Computed values

## (V_N + 2F) defect near the interface of Si3N4 on the polar surfaces of GaN, 1.4 Å deep in GaN, interface 1, Ga-face (0001) GaN/Si3N4
r²SCAN results
remark: one site in one model; the defect moves or rebonds away from this site; not checked against measurements
passivation reaction energy relative to F2 molecules, with the Fermi level at GaN midgap (negative if exothermic): -7.53 eV
passivation reaction energy (negative if exothermic) from 2 HF, releasing H2 (Fermi level at mid-gap of GaN): -1.90 eV

## missing oxygen atom with 2 added hydrogen atoms near the interface of o-Hf0.5Zr0.5O2(100) on a-SiO2, 0.6 Å from interface 1 on the amorphous SiO2 side
HISS results
remark: one site in one model; the passivant doesn't stay bonded at the defect; includes a wider rearrangement of the stack; the same calculation in HSE06 missed its lab check
ε(+4/+2) − E_VBM (orthorhombic Hf0.5Zr0.5O2): 3.66 eV

## the reaction CH2CH* → C2H2* + H* on Si-terminated ZrSi2(021) (axes c < a < b)
rev-vdW-DF2 results
remark: not checked against measurements
ΔE of reaction with adsorbates at infinite separation: 0.07 eV

## Zn solute at the Σ9(114)[1-10] STGB in bcc W, area per solute atom of 0.85 nm²
r²SCAN results
remark: not checked against measurements
segregation energy to the free surface, referenced to a substitutional solute in bulk W, without solute migration to another surface site after cleavage (negative favours segregation): -2.35 eV

## single Co impurity atom in low-density glassy SiO2, q = 0, average of the lowest-energy sites of the cells
r²SCAN results
remark: this method missed its lab check; the glass is a bond-switching model
nearest-neighbor distance of Co: 1.75 angstrom

## thermal ALD of Mo on Mo(321) from MoO2(acac)2, then SiH4, doses: 10 Pa for 2 s then 100 Pa for 10 s, with 5 s purges, acac: acetylacetonate
a mean-field microkinetic model on optB88-vdW//rev-vdW-DF2 (worse than guessing on published processes) results
remark: this model missed its lab check; every site acts as a step edge in the model; the precursor already loosens a ligand as it lands; the model has no sink for the precursor's carbon, so any that stays limits growth; saturation is unsure, as dense layers rebuild the surface; no growth of Mo, with solid SiO2 favoured; that may be false, as this functional puts deposition too far uphill
net number of Mo atoms deposited per unit area per cycle at 100 °C: 0.00 atoms/nm²

## 3C-silicon carbide (space group F-43m), B dopant on a C site paired with a B dopant on a Si site (B(C)–B(Si)), 3C polytype, charge -1, spin 1/2, about C3v symmetry, nucleus: Si with 4 C at 1.89 to 1.90 Å, 4.66 Å from the atom with the most spin, mean of 3 alike
r²SCAN on HSE06 geometries results
remark: the isotropic part lacks core polarization
isotropic part of the ²⁹Si hyperfine tensor: -28.3 MHz
axial component b of the ²⁹Si hyperfine tensor (A∥ = a + 2b): -3.73 MHz

## β-Si3N4(0001) with surface group densities of 6.0 nm⁻² for NH2 and 6.0 nm⁻² for NH, etch step (*N)2(*NH)Si(OH) + H2O(g) + H2O(g) → (*N)(*NH)Si(OH)2 + *NH + H2O(g) (H2O breaking the Si-N back bond (to *N), with a second H2O as the proton's relay), periodic slab with a lateral area of 1.50 nm²
r²SCAN+rVV10 results
remark: this method missed its lab check on barriers; a lower path may exist
activation energy from the adsorbed state: 2.06 eV
E_TS (relative to separated reactants): 0.95 eV
activation energy of the reverse reaction starting from the adsorbed products: 0.43 eV
max(E_later − E_earlier) over all pairs of states on the reaction pathway, desorption included: 2.06 eV